DFT results

Ba3Ag9Au2 (space group Immm); DFT (r2SCAN); interband imaginary permittivity ε″ at 3 eV 4.6; interband imaginary permittivity ε″ at 5 eV 4.5
CaCuP₂O₇ (space group No. 2); DFT (r2SCAN); incompressibility 65 GPa